Calculated properties

| Compound | Symmetry | Case | Theory | Remark | Li impurity formation energy in the Ta-rich limit, referenced to bulk Li [eV] | Li impurity formation energy in the C-rich limit, referenced to bulk Li [eV] |
|---|---|---|---|---|---|---|
| Ta2C | P-3m1 | Li on Ta's site, rich limits set by the pure elements or spontaneous vacancies, ignoring other compounds | PBEsol on r2SCAN geometries | not checked against measurements | 3.12 | 2.12 |